Simulation summary

Calculations on a Cl atom (in Cl3Si; bonded to Si, and to Hf of the surface; one of 2 alike) of reacted SiCl4 (split into Cl3Si (on Hf and O) and Cl (on Hf)) on bare monoclinic HfO2(-111) (coverage 0.76 per nm²) with PBEsol ΔSCF on r²SCAN+rVV10 geometries (remark: its lab check passed, but had no case like this; other products may be lower) yield a Cl 2p3/2 core-level binding energy (CLBE, from the surface's pre-adsorption vacuum level, aligned to one measured peak) of 205.72 eV. Calculations on a Cl atom (bonded to W, and to Ru of the surface; Cl-W 2.42 Å, Cl-surface Ru 2.44 Å) of intact adsorbed WOCl4 on bare RuAl(110) surface (coverage 1.00 per nm²) with PBEsol ΔSCF on r²SCAN+rVV10 geometries (remark: its lab check passed, but had no case like this; at best metastable, as a reacted form is lower) yield a Cl 2p3/2 BE (vs. E<sub>F</sub>, one-point calibration to experiment) of 198.69 eV. Calculations on a Cl atom (bonded to Ga; one of 3 alike) of intact adsorbed GaCl3 on Si(100)-(2×1), with one H on each dimer atom (coverage 0.85 per nm²) with HSE06 ΔSCF on r²SCAN+rVV10 geometries (remark: its lab check passed, but had no case like this; at best metastable, as a reacted form is lower) yield a Cl 2p3/2 core-level binding energy (CLBE, from the surface's pre-adsorption vacuum level, aligned to one measured peak) of 203.79 eV. With r²SCAN ΔSCF on r²SCAN+rVV10 geometries, we obtain for a Cl atom (in AlCl2; bonded to Al) of reacted AlMeCl2 (split into AlCl2 (on Ir and O) and CH3 (on O)) on Ir(111) surface with a 1/4 ML (2×2) oxygen overlayer in fcc hollow sites (coverage 0.98 per nm²) (remark: its lab check passed, but had no case like this; other products may be lower) a Cl 2p3/2 BE (vs. E<sub>F</sub>, one-point calibration to experiment) of 198.25 eV. With HSE06 ΔSCF on r²SCAN+rVV10 geometries, we obtain for a Cl atom (in Cl2MoO2; bonded to Mo) of reacted MoO2Cl2 (split into ClMoO2 (on Ga and N) and Cl (on Ga)) on bare GaN(10-10) surface (coverage 1.01 per nm²) (remark: its lab check passed, but had no case like this; other products may be lower; less sure, as electrons probably drifted into a level that the hole pulls down) a Cl 2p3/2 core-level binding energy (CLBE, from the surface's pre-adsorption vacuum level, aligned to one measured peak) of 204.19 eV. With RPBE ΔSCF on r²SCAN+rVV10 geometries, we obtain for a Cl atom (bonded to Al and Ni of the surface) of reacted WCl6 (split into Cl4W (on Al and Ni) and 2 × Cl (on Al and Ni)) on bare NiAl(110) surface (coverage 1.08 per nm²) (remark: its lab check passed, but had no case like this; other products may be lower) a Cl 2p3/2 BE (vs. E<sub>F</sub>, one-point calibration to experiment) of 198.64 eV. With r²SCAN ΔSCF on r²SCAN+rVV10 geometries, we obtain for a Cl atom (in Cl3HOTa; bonded to Ta) of the adsorbed product of the step O-TaCl4* + H2O → O-TaCl3(OH)* + HCl (earlier: TaCl5 binds at O-H and loses Cl as HCl) on amorphous InGaZnO4 with 6.9 OH per nm² (coverage 0.86 per nm²) (remark: its lab check passed, but had no case like this; one small patch, and a learned potential made the glass; the surface is metastable, as it has a lower form; the product may have lower forms) a Cl 2p3/2 core-level binding energy (CLBE, from the surface's pre-adsorption vacuum level, aligned to one measured peak) of 204.04 eV. With PBEsol ΔSCF on r²SCAN+rVV10 geometries, we obtain for a Cl atom (bonded to Ta; Cl-Ta 2.26 Å; one of 2 alike) of intact adsorbed TaCl5 on Mo(110), with half a layer of O in threefold hollows (2×1) (coverage 0.89 per nm²) (remark: its lab check passed, but had no case like this; at best metastable, as a reacted form is lower) a Cl 2p3/2 BE (vs. E<sub>F</sub>, one-point calibration to experiment) of 198.92 eV.